- In₂SeS [R3m, rhombohedral], +2.25% shear strain between [1-100] and [0001]: LDA lowest zone-centre optic mode frequency (negative when imaginary) 41.98 cm^-1